First-principles data

Compound, Space group, System, Functional, Remark, Result
amorphous indium zinc oxide with an atomic In:Zn ratio of 2:1, -, "O atom (bonded to 3 In and 1 Zn; 3.68 Å from the defect) at an O vacancy with one H 2.5 Å away (charge -1; as H on metal; the missing O was bonded to 4 In; the metals nearest to the vacant site are In at 1.6 Å, In at 1.9 Å, In at 2.4 Å, In at 2.6 Å and Zn at 3.6 Å)", HSE06 on r2SCAN geometries, "such values missed their lab check; a learned potential made the glass; it may ionize in a larger cell; metals trap two of the electrons, and in HSE06 such forms are almost never as stable as charge +1", quadrupole coupling C_Q of ¹⁷O 2.09 MHz
gas-phase dissociation Hf(MeCp)(NMe2)2⁺ → Hf(MeCp)(NMe2) + NMe2⁺ (rearranged), -, -, ωB97M-V//ωB97X-D3(BJ), not checked against measurements; a ground state's spin is unsure; spin-contaminated, dissociation energy at 0 K 4.48 eV
hafnium(IV) oxide (HfO2), Pca21, "defect pair of substitutional Mg on the Hf site and substitutional N on the O site (Mg_Hf–N_O), charge +2, spin 1/2, on the O site with 3 Hf at a mean 2.10 Å, about C1 symmetry, nucleus: O with 4 Hf at 2.12 to 2.28 Å, 2.55 Å from the atom with the most spin", DD-PBE0 on HSE06 geometries, the electron may be partly the host's own, isotropic ¹⁷O hyperfine coupling a -4.23 MHz; axial ¹⁷O hyperfine coupling b (A∥ = a + 2b) -2.76 MHz; quadrupole coupling eQVzz/h of ¹⁷O -1.44 MHz; net spin on the atom (in its Voronoi cell) 0.015 electrons
reaction Al(N(CH3)2)3* → Al(N(CH3)2)2* + N(CH3)2* on Al/Ni-terminated NiAl(110) precovered with 12.2 Al per nm², -, surface cell area 1.64 nm², rev-vdW-DF2, -, Al-N distance in the transition state (breaking bond) 2.77 Å; magnitude of the transition state's imaginary frequency (rigid slab) 47 cm-1; net Bader charge on the adsorbate in the transition state -1.30 e; zero-point correction to the forward barrier -0.02 eV
β-trisilicon tetranitride, -, "defect pair of substitutional Ge on the Si site and the N vacancy (Ge_Si–V_N), global-minimum configuration found for each charge state", r²SCAN, its two charges lie on unlike sites or axes; not checked against measurements, transition level above valence band (+1/0) 1.95 eV; pressure coefficient of the transition level's height above the valence band (+1/0) -4 meV/GPa; pressure coefficient of the transition level's depth below the conduction band (+1/0) 19 meV/GPa
copper (Cu), Fm-3m, "randomly distributed substitutional Mo on Cu sites, concentration of 2.9 per 100 lattice sites, magnetic moments initialized parallel, no lattice vibrations, isotropic average", LDA + Kubo-Greenwood on PBEsol geometries, "over 15% unsure, as the sampled cells differ; relaxed without spin", residual resistivity of one spin channel alone (spin parallel to the starting moments) 82 μΩ cm; residual resistivity of one spin channel alone (spin antiparallel to the starting moments) 82 μΩ cm
O-site Cl in amorphous In-Zn mixed oxide ([In]:[Zn] = 1:5), -, "EF = EC, with ½Cl2 and ½O2 as reference states", r²SCAN, "a learned potential made the glass; not checked against measurements; the sites that gave a value needn't be typical; some sites trap no further electrons; some of its traps are shallow in r2SCAN, and may ionise in a larger cell", standard deviation over sites of the formation energy (charge -1) 1.04 eV
pristine Mo(110), -, "N atom (in C8H24N4Ta; bonded to 2 C and Ta; one of 2 alike) of reacted Ta(NMe2)5 (split into C8H24N4Ta (on Mo) and C2H6N (on Mo)), adsorbed at an areal density of 0.89/nm²", r2SCAN ΔSCF on r2SCAN+rVV10 geometries, not checked against measurements; other products may be lower, "initial-state part of the N 1s shift (relative to N bonded to 2 C and Ta in gaseous Ta(NMe2)5, a mean over 5 such atoms, after adding the adsorbate-free surface's work function) 1.51 eV"